First-principles data

At the MS-B86bl level, Sb₄SiSe₈ (space group F4̄3m) shows a formation energy of -0.2 eV per atom.